Calculated properties

1. TaFe4Ni15 [P4/mmm]: DFT-r2SCAN atomic volume 11.1 Å³/atom